Calculated properties

Within r2SCAN+U+rVV10, CdI2-type VCl2 in P-3m1 is found to have an electron eff. mass (ab plane) of 4.8 m0 and an electron effective mass me* along the c direction of 14 m0. Within r2SCAN+U, VO2 in Imm2 is found to have a convex hull distance ΔE_hull of 29 meV/atom and a volumetric mass density of 4.09 g/cm³. In the lab, VO2 (P21/c) shows a density of 4.65 g/cm³. Y2Au3Ga2 in C2/m was studied in r²SCAN, where its D(EF) equals 0.45 per eV per atom. La3CdAlS7 in P63 was studied in r²SCAN, where its ∂Eg/∂p equals -51.5 meV/GPa, its computed band gap volume deformation potential equals 2.90 eV, its computed V(∂Eg^dir/∂V) equals 2.62 eV and its bulk modulus equals 56.4 GPa. KPCl6 in F-43m was studied in r2SCAN+rVV10, where its E(VB) − E(VB−1) equals 0.00 eV. KCo2Se2 in I4/mmm was studied in r²SCAN, where its in-plane (ab) hole effective mass equals 2.0 m0 and its hole effective mass along c equals 1.1 m0. Cs3KAg2Sb2 in Pm was studied in r2SCAN+rVV10, where its elastic constant C11 equals 27.3 GPa, its elastic constant C12 equals 10.0 GPa, its elastic constant C13 equals 17.3 GPa, its elastic constant C22 equals 25.4 GPa, its elastic constant C23 equals 15.1 GPa and its elastic constant C33 equals 23.4 GPa. CrNiIr6 in P4/mmm was studied in r²SCAN, where its interband ε2 at 3 eV equals 22 and its interband ε2 at 5 eV equals 7.4. Within HSE06, SrMoSiO5 in C2/c is found to have a magnitude of the largest Mo magnetic moment within atomic spheres of 1.03 μ_B. Sr2Zn2In in C2/c was studied in r²SCAN, where its elastic constant C46 equals 1.1 GPa. NiGa2TeO6 in C2/c was studied in r2SCAN+U, where its ⟨V_Bader⟩(Ni) equals 9.2 Å³, its ⟨V_Bader⟩(Ga) equals 8.6 Å³, its ⟨V_Bader⟩(Te) equals 14.7 Å³ and its ⟨V_Bader⟩(O) equals 12.9 Å³. Ba2Ni9B6 in R-3c was studied in r²SCAN, where its D(EF) equals 0.37 per eV per atom. Within r2SCAN+U, Pb2CoTeO6 in P-1 is found to have an elastic constant C44 of 21.3 GPa, an elastic constant C55 of 44.2 GPa, an elastic constant C66 of 37.2 GPa, an elastic constant C14 of 11.9 GPa, an elastic constant C15 of -1.6 GPa and an elastic constant C16 of -5.1 GPa. Sc3MoC4 in Immm was studied in r²SCAN, where its ⟨V_Bader⟩(Sc) equals 9.7 Å³, its ⟨V_Bader⟩(Mo) equals 16.0 Å³ and its ⟨V_Bader⟩(C) equals 12.6 Å³. Within r²SCAN, SrY3 in P-6m2 is found to have an interband ε2 at 0.5 eV of 34, an interband ε2 at 0.75 eV of 33, an interband ε2 at 1 eV of 23, an interband ε2 at 1.25 eV of 23, an interband ε2 at 1.5 eV of 21 and an interband ε2 at 2 eV of 18. Within r²SCAN, VPt7 in I4/mmm is found to have a shear modulus of 86.5 GPa, a modulus of elasticity of 233 GPa, a Poisson's ratio ν of 0.35, a volumetric mass density of 19.6 g/cm³, a bulk modulus of 259 GPa and a universal anisotropy index A^U of 0.34. Ta3Nb7 in C2/m was studied in r²SCAN, where its bulk modulus K equals 184 GPa. Within r2SCAN+rVV10, Ag2OsBr6 in R-3 is found to have an absolute local spin moment on Os including SOC of 1.02 μ_B. HgMnIO6 in C2 was studied in r²SCAN, where its worst-axis ρ0λ equals 297 ×10⁻¹⁶ Ω m². DyFe2Si2 in I4/mmm was studied in r²SCAN, where its D(EF) equals 0.27 per eV per atom. Within r2SCAN + spin-orbit coupling, C8H14O4 in P1 is found to have a valence-band spin-splitting energy of 2 meV and a spin-orbit-induced spin splitting in the conduction band of 0.00 meV. V2FeIr9 in P4/mmm was studied in r²SCAN, where its max. atomic-sphere spin moment ms equals 3.35 μ_B. Within r²SCAN, NpTaO5 in C2/c is found to have a cell volume per atom of 13.9 A^3/atom. ZnTa2(P2O7)3 in P21/c was studied in r²SCAN, where its elastic constant C11 equals 127 GPa, its elastic constant C12 equals 3.5 GPa, its elastic constant C13 equals 30.4 GPa, its elastic constant C22 equals 130 GPa, its elastic constant C23 equals -14.6 GPa and its elastic constant C33 equals 103 GPa. LaRu2Al10 in Cmcm was studied in r²SCAN, where its real part of the dielectric function at 633 nm equals 11 and its imaginary dielectric function ε2(633 nm) equals 37. CsRbGeS3 in C2/m was studied in r2SCAN+rVV10, where its elastic constant C46 equals 0.1 GPa. PrVGe3 in P63/mmc was studied in r²SCAN, where its electric field gradient Vzz at V equals -0.77 ×10²¹ V/m², its V-site field-gradient asymmetry parameter equals 0.00, its unsigned quadrupole coupling constant (QCC) of V equals 0.971 MHz, its highest nuclear quadrupole resonance frequency of vanadium equals 0.208 MHz, its electric field gradient Vzz at Ge equals 2.74 ×10²¹ V/m² and its Ge-site field-gradient asymmetry parameter equals 0.49. Ca2CoIr3Ge4 in P-4m2 was studied in HSE06, where its computed Eg equals 0.00 eV. Within r²SCAN, NiRuSi in Pnma is found to have an average net Bader charge per Ni atom of -0.32 e, an average net Bader charge per Ru atom of -0.33 e and an average net Bader charge per Si atom of 0.65 e. Within r2SCAN+rVV10, K2Na(CO3)(HCO3)·2H2O in Pnma is found to have a shear modulus of 9.8 GPa, a modulus of elasticity of 26.0 GPa, a Poisson's ratio ν of 0.33, a volumetric mass density of 2.12 g/cm³, a bulk modulus of 24.6 GPa and a universal anisotropy index A^U of 1.0. Ca2NiGa in R3m was studied in r2SCAN+rVV10, where its worst-axis ρ0λ equals 15.4 ×10⁻¹⁶ Ω m². RbPbAuS2 in Cmme was studied in HSE06, where its computed Eg equals 0.84 eV.